Calculated properties

When the (010) facet of monoclinic Ta5NbC6 (C2/m, no. 12) (14.3 Å thick film) is calculated with PBE, the surface energy per unit area is 3.28 J/m^2.
When the (11-20) facet of L11 NiCu (3.7 Å thick film) is calculated with BLYP (remark: doubtful: it includes the strain energy of another functional's geometry), the surface energy per unit area is 1.66 J/m^2.
We ran r2SCAN on the (010) surface of TaNb2CN2 (Imm2) (6.6 Å film) (remark: doubtful: it includes the strain energy of another functional's geometry) and found that its surface energy per unit area is 1.50 J/m^2.
When the (100) facet of tetragonal CoAl6 (I4/mmm, no. 139) (4.2 Å thick film) is calculated with SevenNet-l3i5 (machine-learned potential), the surface energy per unit area is 1.34 J/m^2.
When the (100) facet of orthorhombic Y2AlSi2 (Immm, no. 71) (6.1 Å thick film) is calculated with PET-OMAD-S (machine-learned potential), the surface energy per unit area is 1.45 J/m^2.
We ran EAM (force field) on the (100) facet of monoclinic PdAg2 (C2/m, no. 12) (9.2 Å thick film) and found that its surface energy per unit area is 1.07 J/m^2.
When the (110) facet of tetragonal Cu4Zn (I4/m, no. 87) (4.1 Å thick film) is calculated with PET-OMat-S (machine-learned potential), the surface energy per unit area is 1.72 J/m^2.
We ran PBEsol on the (010) surface of BaPCl (Cc) (4.7 Å film) and found that its surface energy per unit area is 0.20 J/m^2.
We ran PET-OMat-S (machine-learned potential) on the (001) surface of AlN (Fm-3m) (12.2 Å film) and found that its surface energy per unit area is 1.28 J/m^2.
When the (111) facet of cubic SrF2 (6.8 Å thick film) is calculated with PBE, the surface energy per unit area is 0.34 J/m^2. Measurements on it find a surface energy of 0.43 J/m² (single crystal, (111) face, cleavage).
We ran r2SCAN on the (101) facet of tetragonal CaCo2As2 (I4/mmm, no. 139) (7.5 Å thick film) (remark: doubtful: it includes the strain energy of another functional's geometry) and found that its surface energy per unit area is 1.23 J/m^2.
We ran PET-OMAD-S (machine-learned potential) on the (100) facet of monoclinic Ba2Ni5Ge4 (C2/m, no. 12) (16.2 Å thick film) and found that its surface energy per unit area is 1.04 J/m^2.